DFT results

Crystal, Symmetry, Method, Result
Sr6AgAu2N, P21/c, DFT (r2SCAN), ħω_p 1.55 eV; rms band velocity at the Fermi level 2.41 ×10⁵ m/s; product of resistivity and mean free path 53.9 ×10⁻¹⁶ Ω m²; lowest plasma frequency ω_p 1.30 eV; largest principal value of ω_p 1.67 eV; electrical resistivity times electron mean free path (ρ·λ) for transport along the best axis 46.0 ×10⁻¹⁶ Ω m²
ordered Mg1.5Zn1.5Au, #63, DFT (r2SCAN), ħω_p 5.75 eV; rms band velocity at the Fermi level 8.35 ×10⁵ m/s; product of resistivity and mean free path 13.9 ×10⁻¹⁶ Ω m²; lowest plasma frequency ω_p 5.39 eV; largest principal value of ω_p 6.38 eV; electrical resistivity times electron mean free path (ρ·λ) for transport along the best axis 12.4 ×10⁻¹⁶ Ω m²
La2AuZn2, #12, DFT (r2SCAN), ħω_p 2.47 eV; rms band velocity at the Fermi level 2.94 ×10⁵ m/s; product of resistivity and mean free path 25.6 ×10⁻¹⁶ Ω m²; lowest plasma frequency ω_p 2.14 eV; largest principal value of ω_p 2.64 eV; electrical resistivity times electron mean free path (ρ·λ) for transport along the best axis 22.6 ×10⁻¹⁶ Ω m²
Cs2Rb3F6, #12, DFT (r2SCAN), ħω_p 0.54 eV; rms band velocity at the Fermi level 0.51 ×10⁵ m/s; product of resistivity and mean free path 99.7 ×10⁻¹⁶ Ω m²; lowest plasma frequency ω_p 0.18 eV; largest principal value of ω_p 0.65 eV; electrical resistivity times electron mean free path (ρ·λ) for transport along the best axis 70.3 ×10⁻¹⁶ Ω m²
Y2Au3Ga4Al, #115, DFT (r2SCAN), ħω_p 4.93 eV; rms band velocity at the Fermi level 7.22 ×10⁵ m/s; product of resistivity and mean free path 15.7 ×10⁻¹⁶ Ω m²; lowest plasma frequency ω_p 4.05 eV; largest principal value of ω_p 5.32 eV; electrical resistivity times electron mean free path (ρ·λ) for transport along the best axis 14.1 ×10⁻¹⁶ Ω m²
La3AuSi3, Imm2, DFT (r2SCAN), ħω_p 1.85 eV; rms band velocity at the Fermi level 2.71 ×10⁵ m/s; product of resistivity and mean free path 44.1 ×10⁻¹⁶ Ω m²; lowest plasma frequency ω_p 0.48 eV; largest principal value of ω_p 2.80 eV; electrical resistivity times electron mean free path (ρ·λ) for transport along the best axis 21.5 ×10⁻¹⁶ Ω m²
Ti2CoNi9, P4/mmm, DFT (r2SCAN), ħω_p 2.55 eV; rms band velocity at the Fermi level 1.81 ×10⁵ m/s; product of resistivity and mean free path 18.9 ×10⁻¹⁶ Ω m²; lowest plasma frequency ω_p 2.10 eV; largest principal value of ω_p 2.74 eV; electrical resistivity times electron mean free path (ρ·λ) for transport along the best axis 15.5 ×10⁻¹⁶ Ω m²
ordered CaMg0.5Zn1.5Ga2, #115, DFT (r2SCAN), ħω_p 5.76 eV; rms band velocity at the Fermi level 7.97 ×10⁵ m/s; product of resistivity and mean free path 12.3 ×10⁻¹⁶ Ω m²; lowest plasma frequency ω_p 4.87 eV; largest principal value of ω_p 6.16 eV; electrical resistivity times electron mean free path (ρ·λ) for transport along the best axis 11.0 ×10⁻¹⁶ Ω m²
SrPd3S4, Pm-3n, DFT (r2SCAN), ħω_p 0.51 eV; rms band velocity at the Fermi level 2.02 ×10⁵ m/s; product of resistivity and mean free path 456 ×10⁻¹⁶ Ω m²
La2Pt4Zn5, #69, DFT (r2SCAN), ħω_p 3.25 eV; rms band velocity at the Fermi level 4.60 ×10⁵ m/s; product of resistivity and mean free path 23.2 ×10⁻¹⁶ Ω m²; lowest plasma frequency ω_p 3.06 eV; largest principal value of ω_p 3.60 eV; electrical resistivity times electron mean free path (ρ·λ) for transport along the best axis 22.0 ×10⁻¹⁶ Ω m²
Sc6CuIn2, #189, DFT (r2SCAN), ħω_p 3.10 eV; rms band velocity at the Fermi level 3.74 ×10⁵ m/s; product of resistivity and mean free path 20.9 ×10⁻¹⁶ Ω m²; lowest plasma frequency ω_p 1.40 eV; largest principal value of ω_p 4.98 eV; electrical resistivity times electron mean free path (ρ·λ) for transport along the best axis 8.49 ×10⁻¹⁶ Ω m²
Y2Cu3Si, #25, DFT (r2SCAN), ħω_p 4.77 eV; rms band velocity at the Fermi level 5.26 ×10⁵ m/s; product of resistivity and mean free path 12.0 ×10⁻¹⁶ Ω m²; lowest plasma frequency ω_p 4.03 eV; largest principal value of ω_p 5.67 eV; electrical resistivity times electron mean free path (ρ·λ) for transport along the best axis 8.59 ×10⁻¹⁶ Ω m²